r2SCAN predicts that trigonal CaLaPd2P2 (#164) (remark: metallic, and in good metals electrons carry most of the heat) has a Pugh's ductility index (B/G) of 2.21, a compressional wave velocity of 4.98 km/s, a transverse elastic wave velocity vt of 2.65 km/s, an average acoustic velocity of 2.96 km/s, a ΘD of 322 K and a minimum lattice thermal conductivity of 0.76 W m-1 K-1.
r²SCAN+rVV10 gives orthorhombic Ba3NbP3O (#62) a stiffness coefficient c44 of 9.7 GPa, a stiffness coefficient c55 of 17.3 GPa and a stiffness coefficient c66 of 13.3 GPa.